We ran TM on BaSr3O4 (Cmmm) and found that its E_form is -2.77 eV/atom.
We ran DFT (PBEsol) on HgMg3Te4 (Amm2) (uniaxially strained by -1% along [001]) and found that its lowest zone-centre optic mode frequency (negative when imaginary) is 23.45 1/cm.
We ran DFT (r2SCAN) on PdAlTe4 (C2/m) ((001)-plane biaxial strain: -2.4%, cell clamped out of plane) and found that its DOS near E_F (about ±0.2 eV) is 0.398 states/eV per atom.
We ran r²SCAN+SOC on Sn3Pb3S2Se4 (C2) (-0.5% isotropic strain within the (010) plane) and found that its atomic volume is 27.5 Å³/atom.